{"compound": "CsRbGeBr4", "space_group": "I4mm", "method": "r2SCAN", "hole effective mass (harmonic mean over directions) [mₑ]": 0.163}
{"compound": "In₃Al₃P₂As₄", "space_group": "No. 156", "method": "r2SCAN", "hole effective mass (harmonic mean over directions) [mₑ]": 0.215}
{"compound": "KRbBi₂S₄", "space_group": "No. 5", "method": "TASK", "hole effective mass (harmonic mean over directions) [mₑ]": 2.441}
{"compound": "Pb₅ZnS₃Se₃", "space_group": "No. 146", "method": "TASK", "hole effective mass (harmonic mean over directions) [mₑ]": 0.709}
{"compound": "K₆B₂Sb₃As", "space_group": "No. 1", "method": "PBEsol", "hole effective mass (harmonic mean over directions) [mₑ]": 0.742, "G_VRH [GPa]": 6.63, "E_Hill [GPa]": 17.42, "largest normal-mode wavenumber at the simulation cell's Brillouin-zone center [cm⁻¹]": 911.6, "Poisson's ratio (Hill)": 0.313, "longitudinal wave velocity of the polycrystalline aggregate [km s⁻¹]": 2.945}
{"compound": "Mg₂GeSiN₄", "space_group": "No. 82", "method": "r2SCAN", "remark": "doubtful", "hole effective mass (harmonic mean over directions) [mₑ]": 1.403}
{"compound": "Li₂CdGeSe₂Te₂", "space_group": "No. 42", "method": "EV93", "remark": "doubtful", "hole effective mass (harmonic mean over directions) [mₑ]": 0.804}
{"compound": "CaZnO₂", "space_group": "No. 115", "method": "LDA", "hole effective mass (harmonic mean over directions) [mₑ]": 3.285}
{"compound": "HfS₂Br₂", "space_group": "No. 2", "method": "LDA", "hole effective mass (harmonic mean over directions) [mₑ]": 1.715}
{"compound": "NaSbTe₂", "space_group": "No. 99", "method": "TASK", "remark": "doubtful: the gap is so narrow that the bands may be inverted", "hole effective mass (harmonic mean over directions) [mₑ]": 0.053}
{"compound": "vacancy-ordered double perovskite Cs₂TeBr₆", "method": "PBEsol", "hole effective mass (harmonic mean over directions) [mₑ]": 1.497}
{"compound": "W₂CrSe₄Te₂", "space_group": "No. 156", "method": "LDA", "remark": "not the ground state; doubtful", "hole effective mass (harmonic mean over directions) [mₑ]": 1.554}
{"compound": "KPbIrH₆", "space_group": "No. 156", "method": "PBEsol", "remark": "doubtful", "hole effective mass (harmonic mean over directions) [mₑ]": 1.312}
{"compound": "AlSc₂In₃N₆", "space_group": "No. 156", "method": "r2SCAN", "remark": "doubtful", "hole effective mass (harmonic mean over directions) [mₑ]": 0.581}
{"compound": "CsPN₂", "space_group": "No. 227", "method": "PBEsol", "remark": "doubtful", "hole effective mass (harmonic mean over directions) [mₑ]": 0.687}
{"compound": "Zn₂SiO₄", "space_group": "No. 55", "method": "r2SCAN", "hole effective mass (harmonic mean over directions) [mₑ]": 1.163}
{"compound": "Pb3ZnSTeSe2", "space_group": "Amm2", "method": "PBEsol", "remark": "doubtful: it relaxed to a cell whose proportions differ from the given one's by over 8%", "hole effective mass (harmonic mean over directions) [mₑ]": 0.218, "largest normal-mode wavenumber at the simulation cell's Brillouin-zone center [cm⁻¹]": 222.4, "Pb₃ZnSTe₃–Pb₃ZnSSe₃ mixing energy (Amm2 endmembers as reference) [meV per atom]": 29.11}
{"compound": "Cd₃Hg₂S₂Te₃", "space_group": "No. 44", "method": "r2SCAN", "remark": "doubtful: the gap is so narrow that the bands may be inverted", "hole effective mass (harmonic mean over directions) [mₑ]": 0.378}
{"compound": "Zr₂TiPt₃GeSi₂", "space_group": "No. 44", "method": "PBEsol", "hole effective mass (harmonic mean over directions) [mₑ]": 0.545, "G_VRH [GPa]": 67.97, "E_Hill [GPa]": 179.6, "largest normal-mode wavenumber at the simulation cell's Brillouin-zone center [cm⁻¹]": 335.1, "Ti₃Pt₃GeSi₂–Zr₃Pt₃GeSi₂ mixing energy (Imm2 endmembers as reference) [meV per atom]": 8.385, "Poisson's ratio (Hill)": 0.321}
{"compound": "Ca₂CdTeO₆", "space_group": "No. 146", "method": "PBEsol", "remark": "doubtful", "hole effective mass (harmonic mean over directions) [mₑ]": 2.564}
{"compound": "KOsF₆", "space_group": "No. 166", "method": "r2SCAN+D3(BJ)", "hole effective mass (harmonic mean over directions) [mₑ]": 5.638, "maximum local spin moment [μ_B]": 1.670}
{"compound": "SrGeV₂O₈", "space_group": "No. 147", "method": "LDA+U", "remark": "doubtful", "hole effective mass (harmonic mean over directions) [mₑ]": 2.784}
{"compound": "Ba2Te2SeS", "space_group": "P1", "method": "mBEEF", "remark": "doubtful: the k-mesh, or the interpolation on it, may be too coarse", "hole effective mass (harmonic mean over directions) [mₑ]": 0.036, "Ba₂Se₃S–Ba₂Te₃S mixing energy (P1 endmembers as reference) [meV per atom]": 13.05}
{"compound": "Cs2CaMgSb2", "space_group": "P-4m2", "method": "r2SCAN", "hole effective mass (harmonic mean over directions) [mₑ]": 0.888}